Simulation summary

Calculations on a neutral Se atom on Ge's site in clean Ge(111)-2×2 adatom surface (surface cell area 1.66 nm²) with r2SCAN+rVV10 (remark: the dopant has lost some of that site's bonds) yield a mean length of the Se atom's bonds to the host (in an adatom's place) of 2.70 Å and a mean length of the Se atom's bonds to the host (in the second atomic layer) of 2.53 Å.